First-principles data

[r²SCAN] an O vacancy near the interface of SiO2 on relaxed Si0.25Ge0.75(001), 0.0 Å into the amorphous SiO2 from interface 1 (remark: one site in one model; shallow levels aren't counted): stable charge state for E_F from E_V to E_C in Si0.25Ge0.75 = 0.00 e